First-principles data

Compound; Space group; System; Functional; Remark; Formation enthalpy [eV per atom]
Ag2CdGeSe3Te; Amm2; -; PET-OMAD-S (machine-learned potential); -; -0.18
Ag4CuNiAl2Te8; C2, monoclinic; -; r²SCAN; doubtful: it includes the strain energy of another functional's geometry; -0.20
CsRbK4O2Cl2; P4/m, tetragonal; -; r²SCAN; -; -1.56
MgHfNi; P-62m, hexagonal; -; GGA-PBEsol; -; -0.16
Hf2TiTe9; P-1, triclinic; -; rVV10; -; -0.51
Ta2WTe4S2; Cm, monoclinic; -; SG4; doubtful: it includes the strain energy of another functional's geometry; -0.47
MgMoN2; P6_3/mmc, hexagonal; -; MACE-MPA-0 (machine-learned potential); -; -0.77
Nb2S5; C2/c, monoclinic; -; PET-OMAD-S (machine-learned potential); -; -0.74
LaCoIrGe2; I-4m2, tetragonal; -; r²SCAN; -; -0.68
Zr3S5Te; P31m, trigonal; 2D sheet, layer number N = 1; r2SCAN+D3(BJ); -; -1.66
Ca5Au4In; P4/mmm, tetragonal; -; r²SCAN; -; -0.77
TaNbGe; Pnma, orthorhombic; -; HSE; doubtful: it includes the strain energy of another functional's geometry; -0.54
Cr3Pt3Au2; Cmmm, orthorhombic; -; r²SCAN; not the ground state; -0.15
NaAg3ZrSeS3; R3m, rhombohedral; -; HSE; -; -0.89
Mg2Ge2S3Te3; Cm; -; r²SCAN; -; -0.45
WCo; P6_3/mmc, hexagonal; -; GGA-PBEsol; -; -0.05
WRh3; Pmmn; -; vdW-DF-cx; doubtful: it includes the strain energy of another functional's geometry; -0.27
WPt12Cu3; P4/mmm, tetragonal; -; MACE-MPA-0 (machine-learned potential); -; -0.17
AuSnAs; P3m1, trigonal; -; HSE; doubtful: it includes the strain energy of another functional's geometry; 0.03
K3Ag5F8; Amm2, orthorhombic; -; HSE; -; -1.70
YPtZnAl2; I4mm, tetragonal; -; r²SCAN; -; -0.85
LaAuSi; P6_3/mmc, hexagonal; -; PET-OMAD-S (machine-learned potential); -; -0.89
Ir12SnGe3; P-42m, tetragonal; -; r²SCAN; -; -0.05
GaAlNP; P3m1, trigonal; -; PET-OMat-S (machine-learned potential); -; -0.41
Al4Ti3O12; R-3, rhombohedral; -; HSE; -; -3.15
ZrNbSb; I4/mmm, tetragonal; -; AM05; doubtful: it includes the strain energy of another functional's geometry; -0.56
CsPdCl3; Ibam, orthorhombic; -; PET-OMAD-S (machine-learned potential); -; -1.16
Ti2NAs; R3m, rhombohedral; -; r²SCAN; -; -1.41
Ca2YAg; P4mm, tetragonal; -; r2SCAN+SOC; doubtful: it includes the strain energy of another functional's geometry; -0.12
La5Pt2; C2/c, monoclinic; -; SG4; doubtful: it includes the strain energy of another functional's geometry; -0.63
Ca2MgO3; P-3m1, trigonal; -; rev-vdW-DF2; doubtful: it includes the strain energy of another functional's geometry; -3.08
Sr2Au; Pnnm, orthorhombic; -; SevenNet-l3i5 (machine-learned potential); -; -0.57